Q: What does transition-state theory on ωB97M-V//r²SCAN+rVV10 give for the reaction Mo(CO)6 → Mo(CO)5* + CO on hydroxylated m-HfO$_2$(-111) (2.3 terminal OH/nm², 2.3 bridging OH/nm²) (supercell area 1.31 nm², p$_{gas}$ = 10 Pa) (remark: r2SCAN+rVV10 missed its lab check on sticking probabilities; with estimated vibrations)?
A: The activation energy of the reaction from the adsorbed state, from the local Arrhenius slope at 250 °C is 1.28 eV, the log10 of the forward rate constant from the adsorbed state (s⁻¹) at 250 °C is 1.0, the log10 k$_r$ (reverse reaction, k$_r$ in s⁻¹) at 250 °C is 2.0 and the log10 of the reactive uptake coefficient at 250 °C is -8.5.